First-principles data

Formula, Symmetry, Functional, Result, experiment
Pt2TeSe, "P4/mmm, no. 123", r2SCAN meta-GGA, heat of formation -0.10 eV/atom, -
TiS2, "P6_3/mmc, no. 194", r2SCAN+D3(BJ), bulk modulus 46 GPa, TiS2 (P-3m1): bulk modulus = 45.9 GPa